| Formula | Space group | System | Theory | Result |
|---|---|---|---|---|
| PbSn3Te4 | Cmmm | neutral tellurium-on-tin antisite defect (site 1 of 2), supercell size: 32 atoms | HSE06 | calculated E_gap (HOMO-LUMO) 0.000 eV |
| CsF4Sb | C2 | (100) face, t_film = 15.1 Å | HSE03 | calculated E_g^dir 5.485 eV |
| ScHf2N3 | P-3m1 | V substituting for Hf, 1 in 8 | PBEsol | N(E) within ~0.4 eV of E_F 0.276 states/eV per atom; spin polarization near the Fermi level -1.36 %; total spin magnetic moment of the cell 1.243 Bohr magnetons; highest spin magnetic moment among all atomic sites 1.145 Bohr magnetons |
| ScHfSb | P4/nmm | Ge substituting for Sb, 1 in 8 | N12 | N(E) within ~0.4 eV of E_F 0.797 states/eV per atom |
| AlB2P3 | Pmm2 | - | GW (G0W0 from HSE06) | calculated largest energy gap near the Fermi level 1.372 eV; calculated E_gap (HOMO-LUMO) 1.372 eV |
| Ba6Ni5O15 | R32 | lutetium incorporated on the barium sublattice (8-fold site), 1-in-6 replacement | HSE06 | calculated largest energy gap near the Fermi level 2.532 eV; calculated E_gap (HOMO-LUMO) 2.532 eV; total spin magnetic moment of the cell 5 Bohr magnetons; highest spin magnetic moment among all atomic sites 1.951 Bohr magnetons |
| Cd4PbTe5 | Imm2 | (100) face, t_film = 6.9 Å | HSE06 | calculated E_g^dir 1.868 eV |
| MgHgZn2TeSe3 | P1 | - | HSE06 | calculated band gap 1.7 eV |
| PdTiZr | P4/nmm | - | PBEsol | N(E) within ~0.4 eV of E_F 0.839 states/eV per atom |
| BiBr6Rh | - | neutral bismuth vacancy in a sheet, supercell size: 32 atoms | r2SCAN+D3(BJ) | conduction band minimum below the vacuum level 6.6 eV |
| Ca2Zn3InGa4 | C222 | - | r2SCAN | cell parameter a 5.936 Å; unit-cell parameter b 5.956 Å; length of lattice vector c 11.19 Å |
| GeNiTi | P31m | - | r2SCAN | N(E) within ~0.4 eV of E_F 0.638 states/eV per atom |